formula & symmetry & theory & elastic constant (C11) [GPa] & elastic constant (C12) [GPa] & elastic constant (C13) [GPa] & elastic constant (C33) [GPa] & elastic constant (C44) [GPa] & elastic constant (C66) [GPa] \\
\hline
intermetallic La₂Pd₄AgAl₃ & P4̄m2, No. 115 & r²SCAN & 125 & 75.6 & 97.4 & 125 & 27.3 & 11.7 \\